- Ge(110), with one H on each top Ge atom, recoil ejection of GeH from the surface, kick along the outward normal to the group GeH as a whole, which has 3 Ge-Ge bonds to the surface and whose Ge lies 1.26 Å below the highest atom, 1.36 nm² cell at 0 K, one trajectory after a recoil of 8.827 eV: r2SCAN molecular dynamics GeH height at 10.6 fs relative to its initial position 0.500 Å, GeH height at 22.31 fs relative to its initial position 1.01 Å, GeH height at 35.15 fs relative to its initial position 1.51 Å, GeH height at 50.46 fs relative to its initial position 2.00 Å, GeH height at 70.26 fs relative to its initial position 2.53 Å, GeH height at 92.3 fs relative to its initial position 3.00 Å